Calculated properties

Compound; Space group; Theory; Remark; Heat of formation [eV per atom]
BeAg₂SiS₄; I4̄; DFT (LDA); doubtful: it includes the strain energy of another functional's geometry; -0.6
ZnCu₂; Fd3̄m; PET-OMat-S (machine-learned potential); -; 0.0
Au₂Cd₃; R3̄m; MS0; -; -0.1
Be₃HgS₄; P4̄3m; PET-OMAD-S (machine-learned potential); -; -0.8
MgWSe₄; P2/c; PET-OMat-S (machine-learned potential); -; -0.4
ordered Ga₀.₇₅Al₀.₂₅Sb; Pm; DFT (LDA); doubtful: it includes the strain energy of another functional's geometry; -0.1
MgTiCu₄; Cmmm; rMS-RPBEl; doubtful: it includes the strain energy of another functional's geometry; -0.1
Ga₃NSbAs; Cc; DFT-PBEsol; -; -0.1
TiMo3; Immm; RPA@r²SCAN; -; -0.1
Sc₃Ge; Pm3̄m; DFT-HSE06; -; -0.4
Hg₂Zn₄TeSSe₄; C2; DFT-HSE06; -; -0.6
MgCu₃B; Pm3̄m; DFT (LDA); -; 0.1
ZrMoS₃Te; P3m1; r²SCAN+D3(BJ); -; -1.0
KNCO; R3m; LAK; -; -1.1
NiGe; P4/nmm; DFT-HSE06; -; -0.2
Ba₂AgP; R3̄m; PET-MAD-S 1.6 (machine-learned potential); -; -0.8
CdSnSe₂; P4/mmm; MS2; -; -0.4
WGeSi; C2/c; PET-OMat-S (machine-learned potential); -; 0.0
InAt₃; C2/m; BEEF-vdW; -; -0.6
MgZn3Se4; Pm; DFT-PBEsol; -; -0.8
distrontium divanadate; C2/m; vdW-DF2; -; -3.2
Sc₃WRu₄; P4/mmm; DFT-r2SCAN; -; -0.5
MoRh₂; Cmcm; DFT-PBEsol; -; -0.2
CoIr₃Ni; Cm; DFT-HSE06; doubtful; -0.1
ordered Ga₀.₂Al₀.₈Sb; I4̄m2; WC; doubtful: it includes the strain energy of another functional's geometry; -0.1
TaPd₂Ni; P4/mmm; r²SCAN-L; -; -0.2
BaPdGeSi₂; I4mm; PET-OMAD-S (machine-learned potential); -; -0.6
La₄CuZn; P4/mmm; rev-vdW-DF2; doubtful: it includes the strain energy of another functional's geometry; -0.1
Ge₃C; C2/m; DFT (LDA); -; 0.4
ScAu₂Ga₄; R3̄m; DFT-PBEsol; -; -0.4
K₄SiGeP₄; I222; DFT-PBEsol; -; -0.4
LiAuO₂; C2/m; DFT-HSE06; -; -0.8